Calculated properties

crystal, system, functional, remark, result
amorphous Ta2O5 with 4.7 OH/nm², "reaction Ru(tmm)(CO)3 → Ru(tmm)(CO)2* + CO (Ru(tmm)(CO)3 = tricarbonyl(trimethylenemethane)ruthenium) at a full inhibitor layer of trimethoxy(propyl)silane (bound by Si(nPr)(OMe)3 + H* → SiC5H13O2* + CH4O; 1.6 per nm²), less one molecule per cell,, cell footprint 1.27 nm², gas pressure set to 10 Pa", transition-state theory on HSE06-D3(BJ)//r2SCAN+rVV10, not checked against measurements; an unconfirmed saddle; one patch of a glass that a learned potential made; the slab has a lower form; with estimated vibrations, "log10 k_fwd (k_fwd in s⁻¹, adsorbed reactant) at 250 °C -2.8"
amorphous SiO2 with 4.1 OH/nm², "reaction O-[C3H9Si]* + Ta(NMe2)5 → O-Ta(NMe2)4* + [C3H9Si]NMe2 (Ta(NMe2)5 = pentakis(dimethylamido)tantalum) at a full inhibitor layer of (dimethylamino)trimethylsilane (bound by SiMe3(NMe2) + H* → SiC3H9* + C2H7N; 2.8 per nm²), cell footprint 1.45 nm², gas pressure set to 10 Pa", transition-state theory on rev-vdW-DF2//r2SCAN+rVV10, "not checked against measurements; from a constrained structure, not a true saddle; one patch of a glass that a learned potential made; the slab has a lower form; with estimated vibrations", "log10 k_fwd (k_fwd in s⁻¹, adsorbed reactant) at 250 °C -22.3"
clean tungsten (110) surface, "reaction [C4H7O]* + Ru(EtCp)2 → EtCp* + [C4H7O]Ru(EtCp)* (Ru(EtCp)2 = bis(ethylcyclopentadienyl)ruthenium) at a full inhibitor layer of butanal (bound by butanal → C4H7O* + ½ H2; 4.0 per nm²), cell footprint 1.48 nm², gas pressure set to 10 Pa", transition-state theory on optB88-vdW//r2SCAN+rVV10, "not checked against measurements; from a constrained structure, not a true saddle; with estimated vibrations", "log10 k_fwd (k_fwd in s⁻¹, adsorbed reactant) at 250 °C -39.7"
amorphous Si3N4 with 4.3 NH2 and 4.3 NH per nm², "reaction N-[C3H7Cl2Si]* + MoO2Cl2 → N-MoOCl2(O[C3H7Cl2Si])* at a full inhibitor layer of trichloro(propyl)silane (bound by Si(nPr)Cl3 + H* → SiC3H7Cl2* + HCl; 2.6 per nm²), less one molecule per cell,, 1.16 nm² cell, gas at 10 Pa", transition-state theory on HSE06-D3(BJ)//r2SCAN+rVV10, not checked against measurements; an unconfirmed saddle; its edge-sharing tetrahedra may be unusually reactive; one patch of a glass that a learned potential made; the slab has a lower form; with estimated vibrations, "log10 k_fwd (k_fwd in s⁻¹, adsorbed reactant) at 400 °C -2.5"
clean TiN(100), "reaction Mo(C6H6)2 → C12H11Mo* + H* (by C-H scission, on the surface's metal atoms) at a full inhibitor layer of acetic acid (bound by AcOH → C2H3O2* + ½ H2; 5.6 per nm²), cell footprint 1.78 nm², gas pressure set to 10 Pa", transition-state theory on rev-vdW-DF2//r2SCAN+rVV10, "not checked against measurements; from a constrained structure, not a true saddle; with estimated vibrations", "log10 k_fwd (k_fwd in s⁻¹, adsorbed reactant) at 250 °C -31.7"
amorphous HfO2 with 6.7 OH/nm², "reaction O-[C3H9Si]* + Hf(NMe2)4 → O-Hf(NMe2)3* + [C3H9Si]NMe2 (Hf(NMe2)4 = tetrakis(dimethylamido)hafnium) at a full inhibitor layer of chlorotrimethylsilane (bound by SiMe3Cl + H* → SiC3H9* + HCl; 2.5 per nm²), less one molecule per cell,, cell footprint 1.19 nm², gas pressure set to 10 Pa", transition-state theory on ωB97M-V//r2SCAN+rVV10, "not checked against measurements; from a constrained structure, not a true saddle; one patch of a glass that a learned potential made; other bonds change too; with estimated vibrations", "log10 k_fwd (k_fwd in s⁻¹, adsorbed reactant) at 250 °C -1.3"
clean molybdenum (110) surface, "reaction SiMe(NMe2)3 → C7H20N3Si* + H* (by C-H scission; SiMe(NMe2)3 = tris(dimethylamino)(methyl)silane), cell footprint 1.12 nm², gas pressure set to 10 Pa", transition-state theory on optB88-vdW//r2SCAN+rVV10, r2SCAN+rVV10 missed its lab check on sticking probabilities; with estimated vibrations, "log10 k_fwd (k_fwd in s⁻¹, adsorbed reactant) at 250 °C 9.7"
amorphous Al2O3 with 7.2 OH/nm², "reaction SiMe2(nOct)(NMe2) → SiMe2(nOct)* + NMe2* (SiMe2(nOct)(NMe2) = (dimethylamino)dimethyl(octyl)silane), cell footprint 2.22 nm², gas pressure set to 10 Pa", transition-state theory on rev-vdW-DF2//r2SCAN+rVV10, this method missed its lab check on sticking probabilities; a lower path may exist; crowded by its periodic images; one patch of a glass that a learned potential made; the slab has a lower form; with estimated vibrations, "log10 k_fwd (k_fwd in s⁻¹, adsorbed reactant) at 250 °C -6.1"
clean cobalt (0001) surface, "reaction Ru(EtCp)2 → Ru(EtCp)* + EtCp* (Ru(EtCp)2 = bis(ethylcyclopentadienyl)ruthenium) at a full inhibitor layer of butanethiol (bound by BuSH → C4H9S* + ½ H2; 6.1 per nm²), less one molecule per cell,, cell footprint 1.47 nm², gas pressure set to 10 Pa", transition-state theory on optB88-vdW//r2SCAN+rVV10, "not checked against measurements; a structure isn't fully relaxed; a surface atom is drawn up, over an unknown barrier; an inhibitor lifts off the surface, over an unknown barrier; from a constrained structure, not a true saddle; includes a rearrangement of the surface; the inhibitors move aside, over an unknown barrier; with estimated vibrations", "log10 k_fwd (k_fwd in s⁻¹, adsorbed reactant) at 250 °C -33.4"
clean copper (111) surface, "reaction [I]* + Hf(NMe2)4 → NMe2* + [I]Hf(NMe2)3 (Hf(NMe2)4 = tetrakis(dimethylamido)hafnium) at a full inhibitor layer of iodoethane (bound by EtI → C2H5* + I*; 2.7 per nm²), cell footprint 1.48 nm², gas pressure set to 10 Pa", transition-state theory on rev-vdW-DF2//r2SCAN+rVV10, "not checked against measurements; from a constrained structure, not a true saddle; with estimated vibrations", "log10 k_fwd (k_fwd in s⁻¹, adsorbed reactant) at 250 °C -5.4"
wurtzite-type CoO(0001) surface with a bridging OH coverage of 5.7 nm⁻² (model of the native oxide of Co), "reaction HfCl4 → HfCl3* + Cl* at a full inhibitor layer of acetic acid (bound by AcOH + OH* → C2H3O2* + H2O; 5.7 per nm²), less one molecule per cell,, cell footprint 1.40 nm², gas pressure set to 10 Pa", transition-state theory on optB88-vdW//r2SCAN+rVV10, "not checked against measurements; from a constrained structure, not a true saddle; this method nearly closes the oxide's gap; with estimated vibrations", "log10 k_fwd (k_fwd in s⁻¹, adsorbed reactant) at 250 °C 8.4"
clean ruthenium (0001) surface, "reaction Hf(NMe2)4 → Hf(NMe2)3* + NMe2* (Hf(NMe2)4 = tetrakis(dimethylamido)hafnium) at a full inhibitor layer of diethyl sulfide (bound by Et2S → C2H5S* + C2H5*; 2.5 per nm²), cell footprint 1.57 nm², gas pressure set to 10 Pa", transition-state theory on optB88-vdW//r2SCAN+rVV10, "not checked against measurements; an unconfirmed saddle; the inhibitors move aside, over an unknown barrier; with estimated vibrations", "log10 k_fwd (k_fwd in s⁻¹, adsorbed reactant) at 250 °C -5.0"
"Si(110), with one H on each top Si atom", "reaction SnCl4 → SnCl3* + Cl* (opening one of the surface's Si-Si bonds), 1.25 nm² cell, gas at 10 Pa", transition-state theory on rev-vdW-DF2//r2SCAN+rVV10, this method missed its lab check on sticking probabilities; a lower path may exist; with estimated vibrations, "log10 k_fwd (k_fwd in s⁻¹, adsorbed reactant) at 250 °C -7.1"